Ba₅IrAu₂ (space group C2/c) / r2SCAN meta-GGA / nearest neighbours (Ba–Ir) 3.03 Å / nearest neighbours (Ba–Au) 3.28 Å
TiRhIr₆ (space group Fm3̄m) / r2SCAN meta-GGA / nearest neighbours (Ir–Ir) 2.72 Å / nearest neighbours (Rh–Ir) 2.72 Å / nearest neighbours (Ti–Ir) 2.72 Å
MgIn₁₂Sn₃ (space group P4/mmm) / r2SCAN meta-GGA / nearest neighbours (In–In) 3.21 Å / nearest neighbours (In–Sn) 3.21 Å / nearest neighbours (Mg–In) 3.21 Å
YCd₂ (space group P6/mmm) / r2SCAN meta-GGA / nearest neighbours (Cd–Cd) 2.83 Å / nearest neighbours (Y–Cd) 3.33 Å
Ba₂CaAs₂ (space group P2₁/c) / r²SCAN+rVV10 / nearest neighbours (Ca–As) 2.84 Å / nearest neighbours (Ba–As) 3.25 Å
Ba₂Co₄Si₅ (space group Cmcm) / r2SCAN meta-GGA / nearest neighbours (Co–Si) 2.25 Å / nearest neighbours (Ba–Si) 3.19 Å
Li₃PaSe₄ (space group P2/c) / r2SCAN meta-GGA / nearest neighbours (Pa–Se) 2.69 Å / nearest neighbours (Li–Se) 2.70 Å
C₁₀H₆CrO₅ (space group P1̄) / r²SCAN+rVV10 / nearest neighbours (H–O) 1.02 Å / nearest neighbours (H–C) 1.08 Å / nearest neighbours (C–O) 1.16 Å / nearest neighbours (C–C) 1.40 Å / nearest neighbours (Cr–C) 1.82 Å
Na₃TiV₂O₆ (space group C2/m) / r²SCAN+U / nearest neighbours (Ti–O) 1.98 Å / nearest neighbours (V–O) 2.06 Å / nearest neighbours (Na–O) 2.33 Å
ordered W₀.₅Mo₀.₅Te₁.₅Se₀.₅ (space group P6̄m2) / r²SCAN+rVV10 / nearest neighbours (Mo–Se) 2.57 Å / nearest neighbours (Mo–Te) 2.71 Å / nearest neighbours (W–Te) 2.71 Å
La2CoCuZn (space group P21/m) / r2SCAN meta-GGA / nearest neighbours (Co–Zn) 2.49 Å / nearest neighbours (Cu–Zn) 2.56 Å / nearest neighbours (La–Co) 2.74 Å
Fe₄CoGa (space group P4/mmm) / r2SCAN meta-GGA / nearest neighbours (Fe–Co) 2.49 Å / nearest neighbours (Fe–Fe) 2.49 Å / nearest neighbours (Fe–Ga) 2.51 Å